{"formula": "fcc Co", "xc": "GGA-PBE", "lattice constant a [angstrom]": 3.514, "density [g/cm³]": 9.020, "nearest-neighbor distance averaged over all atoms [angstrom]": 2.485, "average distance between Co and its 12 nearest neighbours [angstrom]": 2.485, "lab value": "a = 3.545 Å (α (fcc), above 422 °C), density 8.7 g/cm³ (β, fcc (A1), 291 K)"}
{"formula": "Co3Pt2Ni3", "sg": "P4mm", "xc": "MACE-MPA-0 (machine-learned potential)", "formation energy per atom [eV/atom]": -0.07}
{"formula": "HgSe", "case": "(110) film, about 9 Å thick, with S for the outermost Se", "xc": "HSE", "E_vac − E_VBM [eV]": 5.99}
{"formula": "Y₃ScO₆", "sg": "R3, #146", "case": "neutral O vacancy (V_O) (site 1 of 2), pure-element reservoirs, 30-atom supercell", "xc": "SevenNet-l3i5 (machine-learned potential)", "ΔEf [eV]": 7.18}
{"formula": "8H-ZnS", "xc": "GGA-PBE", "lattice constant a [angstrom]": 3.849, "c-axis lattice parameter [angstrom]": 25.18, "lab value": "a = 3.82, c = 24.96 Å (8H)"}
{"formula": "PtSSe", "case": "neutral Se vacancy (V_Se) in a sheet, supercell size: 36 atoms", "xc": "GFN1-xTB (tight binding)", "calculated largest spacing between adjacent energy levels near the Fermi level [eV]": 0.725, "calculated occupied-unoccupied gap [eV]": 0.725}
{"formula": "(1 0 0)-oriented TiWO₄ surface", "sg": "P4̄2₁m, #113", "case": "slab thickness = 9.6 Å", "xc": "r²SCAN", "surface energy [J m-2]": 1.14}
{"formula": "rutile VO2", "sg": "P42/mnm", "case": "(100) surface, 6.8 Å film", "xc": "LDA", "electron work function [eV]": 5.90, "lab value": "VO2 (P21/c): work function 4.81 eV"}
{"formula": "(112̄0)-oriented AlB₂ surface", "sg": "P6/mmm, #191", "case": "slab thickness = 7.5 Å", "xc": "PET-MAD-S 1.6 (machine-learned potential)", "surface energy [J m-2]": 2.42}
{"formula": "(1 0 0)-oriented Ti₂Mo₂CN surface", "sg": "I4̄m2, #119", "case": "slab thickness = 6.3 Å", "xc": "PET-OMat-S (machine-learned potential)", "surface energy [J m-2]": 1.83}
{"formula": "TiSnO4", "sg": "Cmmm", "case": "(010) surface, 10.0 Å film", "xc": "LDA", "surface energy [J m-2]": 1.06}
{"formula": "Cs₆Cl₅Br", "sg": "Cmmm, #65", "xc": "MS2", "remark": "doubtful: it includes the strain energy of another functional's geometry", "formation energy per atom [eV/atom]": -2.04}
{"formula": "Ga2Al2SbAs3", "sg": "C2", "case": "Cd substituting for Al (next to 4 As), 1 in 12", "xc": "LDA", "remark": "doubtful: it includes the strain energy of another functional's geometry", "substitution energy [eV]": 1.00}
{"formula": "ZnI2", "sg": "P42/nmc", "xc": "LDA", "average volume per atom [A^3/atom]": 33.2}
{"formula": "(0 0 1)-oriented LaB₁₂ surface", "sg": "Fm3̄m, #225", "case": "slab thickness = 7.6 Å", "xc": "PBE+D3", "surface energy [J m-2]": 3.71}
{"formula": "Si₂CGe", "sg": "P3m1, #156", "case": "neutral Si antisite on the Ge site (Si_Ge) (site 1 of 2), supercell size: 32 atoms", "xc": "GGA-PBEsol", "average DOS within approximately ±0.4 eV of the Fermi level [states/eV per atom]": 0.178}